Calculations on the reaction Ti(N(CH3)2)2* → Ti(N(CH3)2)* + N(CH3)2* on N/Ti-terminated TiN(100) with harmonic transition-state theory on r²SCAN+rVV10//rev-vdW-DF2 (remark: the same calculation in rev-vdW-DF2 missed its lab check on barriers) yield a log10 of the forward rate constant in s⁻¹ (200 °C) of -9.2, a log10 of the forward rate constant in s⁻¹ (300 °C) of -5.4, a log10 of the forward rate constant in s⁻¹ (400 °C) of -2.7 and a log10 of the backward rate constant in s⁻¹ (300 °C, per site at unit coverages) of 7.8.

With transition-state theory on ωB97M-V//r²SCAN+rVV10, we obtain for the reaction N-H* + Ge2H6 → N-GeH2(GeH3)* + H2 on a-Si3N4 with 4.3 NH2/nm² and 4.3 NH/nm² (1.16 nm² surface unit cell, gas-phase pressure of 10 Pa) (remark: r2SCAN+rVV10 missed its lab check on sticking probabilities; its edge-sharing tetrahedra may be unusually reactive; one patch of a glass that a learned potential made; the slab has a lower form; with estimated vibrations) a log10 of the rate constant of the reaction from the adsorbed state in s⁻¹ (250 °C) of -6.2.

With HSE06 on r²SCAN geometries, we obtain for aluminum diffusing interstitially in tetragonal Mo2N (I41/amd, tetragonal) (remark: not checked against measurements; the host's order may not be its lowest; the perfect host can distort, which makes this less sure; a lower, rearranged form of the interstitial may be missing; a lower, disordered structure isn't counted; a hybrid on so coarse a k-mesh is unreliable in a metal) a migration barrier (in all three dimensions) of 0.44 eV.

Calculations on the gas-phase dissociation GeMe3(NC4H8) → GeMe3 + NC4H8 (ligand: pyrrolidino) with B2GP-PLYP-D3(BJ)//ωB97X-D3(BJ) (remark: not checked against measurements) yield a bond dissociation energy at 0 K of 3.29 eV.

With RPBE//rev-vdW-DF2, we obtain for H2O* dissociation to OH* + H* at the (111) surface of platinum an activation barrier from the adsorbed reactant of 1.00 eV and an energy of the transition state relative to the gas-phase reactant of 1.01 eV.

With DFT-LDA, we obtain for tetragonal (P42/nmc) ZrO2 with Ce on 6.25% of the cation sites (clamped to the polar phase's (111) plane at 0% biaxial strain, in its own lowest orientation, one quasi-random Zr30Ce2O64 cell) (remark: the same calculation in r2SCAN+rVV10 missed its lab check) a mean static permittivity (at fixed strain) of 40.2, a static permittivity normal to the film (at fixed strain, with its fourfold axis at about 55° to the film's normal) of 39.2, a lowest principal static permittivity (at fixed strain) of 21.5, a middle principal static permittivity (at fixed strain) of 48.3 and a highest principal static permittivity (at fixed strain) of 50.9.

With HSE06 on r²SCAN geometries, we obtain for an O atom (bonded to 1 In, 1 Ga and 1 Zn; 2.51 Å from the defect) at interstitial H (charge -1; as H on metal; nearest metals In at 1.8 Å, Ga at 1.9 Å, In at 2.8 Å, In at 3.0 Å and In at 3.2 Å) in a-In–Ga–Zn–O with cation ratio In:Ga:Zn = 3:1:1 (remark: such values missed their lab check; a learned potential made the glass; usually not the lowest form at this charge) a quadrupole coupling C_Q of ¹⁷O of 4.75 MHz.

With HSE06 on r²SCAN+rVV10 geometries, we obtain for the 180° DW on (31-40) in wurtzite-type ZnS (IDB* structure, kink-kink separation 3.5 cells, kink-mediated wall motion using the existing kinks, ε_biax = +2% (⊥ polar axis)) (remark: not checked against measurements) a wall energy of 129.1 mJ/m² and a barrier for the whole wall to move one step of 54.5 mJ/m².

With r²SCAN+rVV10, we obtain for Ca-doped t-HfO2 (P42/nmc) with 3.12% cation substitution, 1.56% charge-compensating and 1.56% uncompensated O vacancies per O site (stress-free, Hf31CaO62 SQS supercell, one configuration) (remark: the tetragonal cell is distorted, and is tetragonal only on average) a mean Bader charge of Ca of 1.59 e, a mean Bader charge of Hf of 2.69 e and a mean Bader charge of O of -1.37 e.

Calculations on a rhodium atom occupying a gallium lattice site in monoclinic Ga2O3 (lowest formation energy configuration for each q) with DD-r²SCAN (remark: not checked against measurements) yield a relaxation volume (charge +1, Fermi level at the valence band top) of 1.4 Å³ and a relaxation volume (charge +1, Fermi level at the conduction band bottom) of 8.6 Å³.

With r²SCAN ΔSCF on r²SCAN+rVV10 geometries, we obtain for an F atom (in a molecule with no bond to the surface; bonded to C; one of 6 alike) of intact adsorbed hexafluoroacetylacetone (enol) on amorphous SiO2 with 4.1 Si-CH3 groups/nm² (coverage 0.69 × 10¹⁴ cm⁻²) (remark: its lab check passed, but had no case like this; one small patch, and a learned potential made the glass; at best metastable, as a reacted form is lower) a core-level F 1s binding energy (from the vacuum level of the adsorbate-free surface, calibrated to one measured line) of 693.35 eV.

With optB88-vdW//r²SCAN+rVV10, we obtain for MoOCl4 adsorbed on a full inhibitor layer of 3-hexyne (bound by hexyne → C6H9* + ½ H2; 3.4 per nm²), less one molecule per cell, on clean W(110) (slab cell with a surface area of 1.48 nm²) (remark: not checked against measurements) a molecular adsorption energy (negative if bound) of -2.97 eV.

Calculations on a two-atom system of uncharged Al and Kr in free space (lowest state found, E_int/Vnn, with Vnn the nuclear repulsion energy) with scalar-relativistic r²SCAN (remark: not checked against measurements) yield a screening function (1.8 Å apart) of 0.00149, a screening function (2 Å apart) of 0.000845, a screening function (2.2 Å apart) of 0.000484, a screening function (2.4 Å apart) of 0.000278, a screening function (2.6 Å apart) of 0.000156 and a screening function (2.8 Å apart) of 8.35e-05.

With r2SCAN meta-GGA, we obtain for an O atom (bonded to 2 Ga and 1 Zn at 1.86 to 2.00 Å) in amorphous Ga-Zn oxide (Ga:Zn = 2:1) (defect-free, quenched sample 1) (remark: such values missed their lab check; a learned potential made the glass) a quadrupole coupling C_Q of ¹⁷O of 3.22 MHz and a field-gradient asymmetry η of 0.72.

Calculations on a Ga atom (bonded to 4 O; 2.85 Å from the defect) at interstitial H (charge -1; as a hydroxyl; nearest metals Zn at 2.4 Å, Zn at 2.5 Å, Ga at 2.5 Å, Ga at 2.8 Å and In at 3.2 Å) in a-In–Ga–Zn–O with cation ratio In:Ga:Zn = 1:1:4 with HSE06 on r²SCAN geometries (remark: such values missed their lab check; a learned potential made the glass; it may ionize in a larger cell; metals trap two of the electrons, and in HSE06 such forms are almost never as stable as charge +1; includes a lasting rearrangement of the glass) yield a quadrupole coupling C_Q of ⁷¹Ga of -13.2 MHz.

With PBEsol (partly with r²SCAN force constants) + T-matrix and Boltzmann transport, we obtain for a lanthanum atom occupying a silicon lattice site in zinc-blende CSi (charge 0, 1 unpaired e⁻, defect conc. 1E20/cm³) (remark: the same calculation in r2SCAN missed its lab check; leaves out scattering by the defect's spin or reorientation; from a small supercell, whose images affect the defect strongly; sensitive to a small gap between the defect's levels) a mean phonon-defect scattering rate (2 THz) of 62 ns⁻¹, a mean phonon-defect scattering rate (3 THz) of 88 ns⁻¹, a mean phonon-defect scattering rate (4 THz) of 130 ns⁻¹, a mean phonon-defect scattering rate (6 THz) of 68 ns⁻¹, a mean phonon-defect scattering rate (8 THz) of 120 ns⁻¹ and a mean phonon-defect scattering rate (12 THz) of 93 ns⁻¹.